Calculated properties

At the RPA+ on HSE06's orbitals level, a neutral vacant F site (Va_F) in rocksalt lithium fluoride (q=0, unpaired electrons: 1) (remark: not checked against measurements) shows a defect formation energy (DFE) w.r.t. one half of a free F₂ molecule of 7.63 eV.

At the RPA+ on r2SCAN's orbitals level, a neutral vacant O site (Va_O) in bixbyite scandium sesquioxide (q=0) (remark: this method missed its lab check) shows a defect formation energy (DFE) w.r.t. one half of a free O₂ molecule of 7.03 eV.

According to RPA+ on r2SCAN's orbitals, a neutral vacant Cl site (Va_Cl) in fluorite-type strontium dichloride (q=0, unpaired electrons: 1) (remark: this method missed its lab check) has a defect formation energy (DFE) w.r.t. one half of a free Cl₂ molecule of 4.99 eV.

According to DFT-r2SCAN, a cation–anion Schottky pair in rocksalt lithium iodide has a formation energy for non-interacting defects with full formal charges of 0.98 eV.

At the DFT-HSE06 level, a neutral vacant O site (Va_O) in rutile germanium(IV) oxide (q=0) (remark: this method missed its lab check) shows a defect formation energy (DFE) w.r.t. one half of a free O₂ molecule of 4.91 eV.

According to RPA+ on r2SCAN's orbitals, a cation–anion Schottky pair in rocksalt rubidium fluoride has a formation energy for non-interacting defects with full formal charges of 2.33 eV.

At the DFT-r2SCAN level, a cation–anion Schottky pair in rocksalt rubidium iodide shows a formation energy for non-interacting defects with full formal charges of 2.01 eV.

According to RPA+ on r2SCAN's orbitals, a neutral vacant O site (Va_O) (on the site with bonds of La 2.37, La 2.37, La 2.37, La 2.45 Å) in hexagonal lanthanum sesquioxide (q=0) (remark: this method missed its lab check) has a defect formation energy (DFE) w.r.t. one half of a free O₂ molecule of 6.91 eV.

According to DFT-HSE06, a neutral Br vacancy in CsBr (CsCl-type, charge 0, unpaired electrons: 1) (remark: this method missed its lab check) has a defect formation energy (DFE) w.r.t. one half of a free Br₂ molecule of 4.28 eV.

At the DFT-HSE06 level, a neutral vacant O site (Va_O) in zircon-type hafnium(IV) silicate (q=0) (remark: this method missed its lab check) shows a defect formation energy (DFE) w.r.t. one half of a free O₂ molecule of 5.96 eV.

At the RPA+ on HSE06's orbitals level, a neutral Cl vacancy in KCl (rock-salt, charge 0, unpaired electrons: 1) (remark: this method missed its lab check) shows a defect formation energy (DFE) w.r.t. one half of a free Cl₂ molecule of 4.98 eV.

According to DFT-HSE06, a neutral vacant F site (Va_F) in rocksalt potassium fluoride (q=0, unpaired electrons: 1) (remark: not checked against measurements) has a defect formation energy (DFE) w.r.t. one half of a free F₂ molecule of 6.49 eV.

At the CCSD(T) embedded in RPA+ level, a neutral O vacancy in Si2N2O (orthorhombic, charge 0) (remark: this method missed its lab check) shows a defect formation energy (DFE) w.r.t. one half of a free O₂ molecule of 6.09 eV.